Computed values

r²SCAN+rVV10 shifted to the HSE06 gap predicts that C10H11CoNO8 [P21, monoclinic] has a photon energy hν at the 1 per micron onset of direct absorption of 3.47 eV, a calculated offset of the absorption onset above the band gap of 0.00 eV, a photon energy hν at the 10 per micron onset of direct absorption of 5.08 eV, a direct absorption coefficient at 589 nm of 0.00 per μm and an ideal PCE at 0.5 μm absorber thickness (direct transitions only) of 0.9 %. r²SCAN shifted to the HSE06 gap gives ScTaSi2O8 [I-4m2] a photon energy hν at the 1 per micron onset of direct absorption of 5.67 eV, a calculated offset of the absorption onset above the band gap of 0.32 eV, a photon energy hν at the 10 per micron onset of direct absorption of 5.90 eV, a direct absorption coefficient at 589 nm of 0.00 per μm and an ideal PCE at 0.5 μm absorber thickness (direct transitions only) of 0.0 %. r²SCAN+rVV10 shifted to the HSE06 gap predicts that Na5ICl4 [I4/m] has a photon energy hν at the 1 per micron onset of direct absorption of 5.76 eV, a calculated offset of the absorption onset above the band gap of 0.05 eV, a photon energy hν at the 10 per micron onset of direct absorption of 6.77 eV, a direct absorption coefficient at 589 nm of 0.00 per μm and an ideal PCE at 0.5 μm absorber thickness (direct transitions only) of 0.0 %. r²SCAN+rVV10 shifted to the HSE06 gap predicts that copper(II) tetrachloroaluminate [P21/c, monoclinic] has a photon energy hν at the 1 per micron onset of direct absorption of 2.94 eV, a calculated offset of the absorption onset above the band gap of 0.07 eV, a photon energy hν at the 10 per micron onset of direct absorption of 4.71 eV, a direct absorption coefficient at 589 nm of 0.00 per μm and an ideal PCE at 0.5 μm absorber thickness (direct transitions only) of 4.2 %. r²SCAN shifted to the HSE06 gap gives F4PdSr [I4/mcm, tetragonal] a photon energy hν at the 1 per micron onset of direct absorption of 3.91 eV, a calculated offset of the absorption onset above the band gap of 0.30 eV, a photon energy hν at the 10 per micron onset of direct absorption of 7.15 eV, a direct absorption coefficient at 589 nm of 0.00 per μm and an ideal PCE at 0.5 μm absorber thickness (direct transitions only) of 0.2 %. r²SCAN+U shifted to the HSE06 gap gives CoNa2O10Si4 [P-1, triclinic] a photon energy hν at the 1 per micron onset of direct absorption of 5.72 eV, a calculated offset of the absorption onset above the band gap of 1.21 eV, a photon energy hν at the 10 per micron onset of direct absorption of 6.88 eV, a direct absorption coefficient at 589 nm of 0.00 per μm and an ideal PCE at 0.5 μm absorber thickness (direct transitions only) of 0.0 %. r²SCAN shifted to the HSE06 gap gives Sr2BiScO6 [R-3] a photon energy hν at the 1 per micron onset of direct absorption of 4.10 eV, a calculated offset of the absorption onset above the band gap of 0.32 eV, a photon energy hν at the 10 per micron onset of direct absorption of 4.44 eV, a direct absorption coefficient at 589 nm of 0.00 per μm and an ideal PCE at 0.5 μm absorber thickness (direct transitions only) of 0.0 %. r²SCAN shifted to the HSE06 gap + spin-orbit coupling gives Cs2I8Sr3 [C2/m, monoclinic] a photon energy hν at the 1 per micron onset of direct absorption of 4.89 eV, a calculated offset of the absorption onset above the band gap of 0.09 eV, a photon energy hν at the 10 per micron onset of direct absorption of 5.29 eV, a direct absorption coefficient at 589 nm of 0.00 per μm and an ideal PCE at 0.5 μm absorber thickness (direct transitions only) of 0.0 %. r²SCAN shifted to the HSE06 gap gives SrNdIO6 [P-31c] (remark: 4f levels left out) a photon energy hν at the 1 per micron onset of direct absorption of 4.98 eV, a calculated offset of the absorption onset above the band gap of 0.49 eV, a photon energy hν at the 10 per micron onset of direct absorption of 5.38 eV, a direct absorption coefficient at 589 nm of 0.00 per μm and an ideal PCE at 0.5 μm absorber thickness (direct transitions only) of 0.0 %. r²SCAN+U shifted to the HSE06 gap predicts that AcCoKO4 [P21/m, monoclinic] has a photon energy hν at the 1 per micron onset of direct absorption of 3.18 eV, a calculated offset of the absorption onset above the band gap of 0.01 eV, a photon energy hν at the 10 per micron onset of direct absorption of 3.57 eV, a direct absorption coefficient at 589 nm of 0.00 per μm and an ideal PCE at 0.5 μm absorber thickness (direct transitions only) of 2.8 %. r²SCAN+rVV10 shifted to the HSE06 gap gives Br6CsNaSn [P312, trigonal] a photon energy hν at the 1 per micron onset of direct absorption of 3.38 eV, a calculated offset of the absorption onset above the band gap of 0.17 eV, a photon energy hν at the 10 per micron onset of direct absorption of 3.72 eV, a direct absorption coefficient at 589 nm of 0.00 per μm and an ideal PCE at 0.5 μm absorber thickness (direct transitions only) of 1.8 %. r²SCAN shifted to the HSE06 gap predicts that KO6Rb3Se2 [P-3m1, trigonal] has a photon energy hν at the 1 per micron onset of direct absorption of 5.86 eV, a calculated offset of the absorption onset above the band gap of 0.21 eV, a photon energy hν at the 10 per micron onset of direct absorption of 5.90 eV, a direct absorption coefficient at 589 nm of 0.00 per μm and an ideal PCE at 0.5 μm absorber thickness (direct transitions only) of 0.0 %. r²SCAN+rVV10 shifted to the HSE06 gap gives AlCsP2S7 [C2, monoclinic] a photon energy hν at the 1 per micron onset of direct absorption of 3.83 eV, a calculated offset of the absorption onset above the band gap of 0.15 eV, a photon energy hν at the 10 per micron onset of direct absorption of 4.04 eV, a direct absorption coefficient at 589 nm of 0.00 per μm and an ideal PCE at 0.5 μm absorber thickness (direct transitions only) of 0.3 %. r²SCAN shifted to the HSE06 gap predicts that CdGeO8P2 [C2/m, monoclinic] has a photon energy hν at the 1 per micron onset of direct absorption of 6.47 eV, a calculated offset of the absorption onset above the band gap of 1.61 eV, a photon energy hν at the 10 per micron onset of direct absorption of 6.98 eV, a direct absorption coefficient at 589 nm of 0.00 per μm and an ideal PCE at 0.5 μm absorber thickness (direct transitions only) of 0.0 %. r²SCAN+rVV10 shifted to the HSE06 gap predicts that Ba2Cl2Se [P-3m1, trigonal] has a photon energy hν at the 1 per micron onset of direct absorption of 4.40 eV, a calculated offset of the absorption onset above the band gap of 0.12 eV, a photon energy hν at the 10 per micron onset of direct absorption of 4.60 eV, a direct absorption coefficient at 589 nm of 0.00 per μm and an ideal PCE at 0.5 μm absorber thickness (direct transitions only) of 0.0 %. r²SCAN shifted to the HSE06 gap gives H12K2N6Zr [R-3c, rhombohedral] a photon energy hν at the 1 per micron onset of direct absorption of 4.82 eV, a calculated offset of the absorption onset above the band gap of 0.18 eV, a photon energy hν at the 10 per micron onset of direct absorption of 5.08 eV, a direct absorption coefficient at 589 nm of 0.00 per μm and an ideal PCE at 0.5 μm absorber thickness (direct transitions only) of 0.0 %.